r2SCAN ΔSCF gives a hydroxyl's O at interstitial H (charge -1; with two electrons trapped on metals) in amorphous In-Ga-Zn oxide (In:Ga:Zn = 1:1:4) (remark: a learned potential made the glass; without the cell's charged background, about 0.2 eV higher per unit of positive charge; most sites may ionize in a larger cell; some sites aren't minima in HSE06; some sites include a lasting rearrangement of the glass; most sites are probably less stable than at charge +1) a mean O 1s core-level binding-energy shift over 26 sites (relative to the O mean in the defect-free film) of 1.06 eV, a lowest O 1s core-level shift among 26 sites, relative to the mean O 1s binding energy of the defect-free film of 0.25 eV, a highest O 1s core-level shift among 26 sites, relative to the mean O 1s binding energy of the defect-free film of 2.29 eV, an average O 1s BE shift for the 5 sites with 1 Ga and 2 Zn nearest neighbors (vs. the O mean in the defect-free film) of 1.35 eV, an average O 1s BE shift for the 3 sites with 1 In and 1 Zn nearest neighbors (vs. the O mean in the defect-free film) of 0.66 eV and an average O 1s BE shift for the 4 sites with 1 In and 2 Zn nearest neighbors (vs. the O mean in the defect-free film) of 0.71 eV.
r2SCAN ΔSCF on HSE06 geometries predicts that an O atom (bonded to 2 Zn at 1.97 to 2.09 Å and 1 In at 2.18 Å; 3.8 Å from the defect's centre; 6.9 Å into the amorphous InGaZn4O7 from the interface) at N on O's site with added H (charge 0; 6.8 Å into the amorphous InGaZn4O7 from the interface) in a stack of Al2O3 on InGaZn4O7 (both amorphous) (remark: atoms' shifts narrowly missed their lab check; one small model of the interface; includes a wider rearrangement of the stack) has an O 1s CLS vs. mean BE inside defect-free a-InGaZn4O7 of -0.68 eV.